Simulation summary

## Zn₃GaAl [P6₃mc, #186]
SG4 results
remark: doubtful: the k-mesh, or the interpolation on it, may be too coarse
density of states within about 0.2 eV of the Fermi level: 0.218 states/eV per atom

## Ga3Al3P2Sb4 [P3m1], on the lattice of Ga3Al3As2Sb4
PBEsol results
remark: without LO-TO splitting
highest zone-center phonon: 395 cm⁻¹

## Ta₂FeCoNi₄ [Cmmm, #65]
HSE06 results
remark: doubtful: the cell isn't fully relaxed
formation energy: -0.18 eV per atom

## Au₂AgAl [P4/mmm, #123]
HSE06 results
remark: doubtful
mean Fermi velocity: 11.74 10⁵ m/s

## YInSbAsO8 [I-4m2]
MACE-MPA-0 (machine-learned potential) results
lowest optical phonon at the zone centre (negative if imaginary): 56.70 cm⁻¹

## Ba₂CuAg [R3m, #160]
r2SCAN+SOC results
volume: 39.0 Å³ per atom

## MgBeHg2S4 [I-42m]
r2SCAN+SOC results
volume: 21.6 Å³ per atom

## CdZnS2 [Pmn21]
PBEsol+U results
calculated smallest direct gap: 1.505 eV

## Ca₂La₄Pd₃Pt₃ [I4/mmm, #139]
mBEEF results
density of states within about 0.4 eV of the Fermi level: 0.523 states/eV per atom

## ordered Sn₀.₆Ge₀.₄ [Imm2, #44]
PET-OMat-S (machine-learned potential) results
remark: without LO-TO splitting
highest zone-center phonon: 219 cm⁻¹

## CdZrZn₂ [P4/mmm, #123], in the unit cell of MgZrZn₂
r²SCAN results
remark: without LO-TO splitting
highest zone-center phonon: 198 cm⁻¹

## ScAs3S6 [R3m]
rVV10 results
volume: 21.3 Å³ per atom

## Cd4SSe3 [R3m], +1% biaxial strain in the (0001) plane
Stillinger-Weber (force field) results
volume: 27.3 Å³ per atom

## AgPt [P4/nmm, #129]
SOGGA results
resistivity times mean free path, ρλ (in the basal plane): 6.381 10⁻¹⁶ Ω m²
resistivity times mean free path, ρλ (along c): 16.73 10⁻¹⁶ Ω m²

## beryllium selenide [P4₂/mnm, #136], ε_[001] = +2%, uniaxial
GFN1-xTB (tight binding) results
volume: 18.1 Å³ per atom

## BaSrAl₂Ga₂O₈ [P3̄, #147], (0001) biaxial strain, ε_∥ = +1%, ε_⊥ = 0
r²SCAN results
calculated band gap: 4.23 eV